{"compound": "CHF3 adsorbed on bare RuAl(110)", "system": "coverage 1.00 per nm², intact", "method": "r2SCAN+rVV10", "remark": "this method missed its lab check", "E_slab+ads − E_slab − E_ads,free [eV]": -0.28}
{"compound": "pristine Mo(110)", "system": "MoO2Cl2 adsorbed on a full inhibitor layer of N,N-dimethylaniline (bound by PhNMe2 → C8H10N* + ½ H2; 2.0 per nm²), less one molecule per cell,, A = 1.54 nm², P = 10 Pa", "method": "transition-state theory on optB88-vdW//r2SCAN+rVV10", "remark": "not checked against measurements; with estimated vibrations", "lg θeq for molecular adsorption at 400 °C, with no reactions considered": 0.0}
{"compound": "H impurity at the Σ5 (210)[001] symmetric tilt grain boundary in face-centered cubic Cu", "system": "one impurity atom per 0.86 nm²", "method": "DFT (r2SCAN)", "remark": "not checked against measurements", "surface segregation energy from an interstitial site in bulk Cu, solute at its most stable site on either fracture surface (negative if bound) [eV]": -0.71}
{"compound": "O-site F in amorphous In-Zn mixed oxide ([In]:[Zn] = 1:5)", "system": "at an O site with original Zn–O bonds of 1.98 and 2.01 Å and In–O bonds of 2.16 and 2.23 Å, EF at the CBM, referenced to ½F2 and ½O2", "method": "HSE06 (relaxed in HSE06)", "remark": "a learned potential made the glass; not checked against measurements; one site in one model; in a larger cell the conduction band may take its electrons", "E_f (q = -1) [eV]": 0.75}
{"compound": "Si(100)-(2×1):H with one H per dimer atom", "system": "reaction Si-H* + MoOF4 → Si-(MoOF4·H)*, A = 1.18 nm², P = 10 Pa", "method": "transition-state theory on rev-vdW-DF2//r2SCAN+rVV10", "remark": "this method missed its lab check on sticking probabilities; an electron probably moves on adsorption; the product can fall back, so it assumes a further step that takes 1 s; with estimated vibrations", "base-10 logarithm of the per-site net rate in s⁻¹ at 150 °C, assuming no competing reactions": -13.5, "base-10 logarithm of the per-site net rate in s⁻¹ at 250 °C, assuming no competing reactions": -13.3, "base-10 logarithm of the per-site net rate in s⁻¹ at 350 °C, assuming no competing reactions": -13.2, "base-10 logarithm of the per-site net rate in s⁻¹ at 450 °C, assuming no competing reactions": -13.1}
{"compound": "gas-phase dissociative ionization e⁻ + InCl(NEtMe) → InCl + NEtMe⁺ (rearranged) + 2 e⁻", "method": "PBE0-D3(BJ)//ωB97X-D3(BJ)", "remark": "not checked against measurements", "thermochemical threshold Eth(0 K) [eV]": 5.80}
{"compound": "α-cristobalite SiO2(101) with 4.9 Cl per nm²", "system": "reaction SiMe3(NMe2) → SiMe3* + NMe2* (opening one of the surface's Si-O bonds; SiMe3(NMe2) = (dimethylamino)trimethylsilane), 1.63 nm² cell", "method": "ωB97M-V//r2SCAN+rVV10", "remark": "r2SCAN+rVV10 missed its lab check on barriers", "ΔE‡ (from the adsorbed state) [eV]": 2.55, "TS energy relative to separated reactants [eV]": 2.09}
{"compound": "hydroxylated rutile SnO2(110), with 4.7 terminal OH and 4.7 bridging OH per nm², after adsorbing 6.2 HCl per nm²", "system": "periodic surface cell, 1.29 nm² in area", "method": "HSE06//r2SCAN+rVV10", "remark": "sensitive to the slab's thickness", "highest occupied energy level in the top half of the slab with respect to vacuum [eV]": -8.43, "conduction band edge of the slab's upper half on the absolute (vacuum) scale [eV]": -6.17}
{"compound": "interstitial H in amorphous InGaZnO4", "system": "168-atom sample no. 4", "method": "hybrid DFT (HSE06)", "remark": "a learned potential made the glass; not checked against measurements; the RPA puts such levels lower in energy", "(+1/-1) transition level below the conduction band minimum (most stable site for each charge state, hydride only for charge -1) [eV]": -0.89, "EC − ε(+1/-1) with each charge state at its lowest-energy site [eV]": -0.60}
{"compound": "non-crystalline In–Ga–Zn oxide with [In]:[Ga]:[Zn] = 3:2:1", "system": "O atom (neighbours Ga at 1.95 Å (which has 4 O), Ga at 1.98 Å (4 O), Zn at 2.00 Å (4 O), In at 2.06 Å (4 O); 2.88 Å from the defect) at an O vacancy holding one H (charge +1; as H on metal; the missing O was bonded to 2 In, 1 Ga and 1 Zn; nearest metals Ga at 1.9 Å, Zn at 2.5 Å, In at 2.7 Å, In at 3.1 Å and In at 3.6 Å)", "method": "HSE06 on r2SCAN geometries", "remark": "such values missed their lab check; a learned potential made the glass", "C_Q(¹⁷O) [MHz]": 1.00, "quadrupole asymmetry parameter η": 0.51}
{"compound": "overlayer of CHC on Si-terminated TaSi2(10-12)", "system": "slab area 1.53 × 10⁻¹⁴ cm² per cell", "method": "optB88-vdW//rev-vdW-DF2", "remark": "not checked against measurements", "mean reaction energy per adsorbate for forming the adlayer from CH4(g) and H2(g), at 0.7 nm⁻² [eV]": 2.11, "mean reaction energy per adsorbate for forming the adlayer from CH4(g) and H2(g), at 2.6 nm⁻² [eV]": 2.26, "mean reaction energy per adsorbate for forming the adlayer from CH4(g) and H2(g), at 3.9 nm⁻² [eV]": 2.30, "mean reaction energy per adsorbate for forming the adlayer from CH4(g) and H2(g), at 4.6 nm⁻² [eV]": 2.46}
{"compound": "twofold-coordinated N with a dangling bond (bonded to two Si) near Si3N4/GaN interfaces on polar GaN faces", "system": "3.3 Å from the Ga-face GaN (0001) interface (interface 1) into the amorphous Si3N4", "method": "TASK", "remark": "one site in one model; one charge is only metastable; the glass itself may hold the carrier; the same calculation in HSE06 missed its lab check", "trap energy ET − EV for the +1/0 transition, with respect to the GaN valence band [eV]": -0.61}
{"compound": "B4 zinc(II) oxide", "system": "chlorine incorporated on the oxygen sublattice (ClO)", "method": "hybrid DFT (HSE06)", "remark": "a further charge may be stable; this method missed its lab check", "highest stable charge state [e]": 1, "lowest thermodynamically stable charge state [e]": 0.00}
{"compound": "non-crystalline In–Ga–Zn oxide with [In]:[Ga]:[Zn] = 2:1:2", "system": "O atom (neighbours Zn at 1.93 Å (which has 4 O), Zn at 1.98 Å (4 O), Zn at 2.00 Å (4 O), In at 2.11 Å (5 O); 2.29 Å from the defect) at an O vacancy (charge +2; the missing O was bonded to 1 Ga and 3 Zn; nearest metals Ga at 1.8 Å, Zn at 2.0 Å, Zn at 2.2 Å, Zn at 2.7 Å and In at 3.6 Å)", "method": "r2SCAN ΔSCF", "remark": "not checked against measurements; a learned potential made the glass; without the cell's charged background, about 0.2 eV higher per unit of positive charge", "O 1s BE shift vs. mean O BE of the defect-free film [eV]": 0.35}
{"compound": "amorphous SiO2 containing one OH for every six silicon atoms (simulated as Si36O75H6)", "system": "one He atom, at one cell's lowest site, centred 3.2 Å from the nearest atom of the undisturbed glass, closest contacts He to O 3.20 Å and He to O 3.21 Å", "method": "r2SCAN on r2SCAN+rVV10 geometries", "remark": "not checked against measurements; the glass is a bond-switching model", "gas insertion energy E_ins (w.r.t. the free gas, negative for binding) [eV]": -0.01}
{"compound": "reaction MoO2Br2* + SiH3* → MoO2Br* + SiH3Br* on the Si-terminated Mo3Si(110) surface", "method": "optB88-vdW//rev-vdW-DF2", "remark": "this method puts whole depositions too far uphill", "energy of reaction with all species adsorbed separately [eV]": 0.09}